Calculations on the Al-Si pair (Al_Ge–Si_Ge) in quartz-type germanium dioxide (charge 0, spin 1/2, about C1 symmetry, nucleus: Ge with 4 O at 1.73 to 1.75 Å, 3.72 Å from the atom with the most spin) with r2SCAN on HSE06 geometries (remark: HSE06, which gave the structure, may spread the hole too far) yield a germanium-73 quadrupole coupling constant (QCC) of -12.6 MHz and an atomic spin population (Voronoi partitioning) of 0.000 electrons.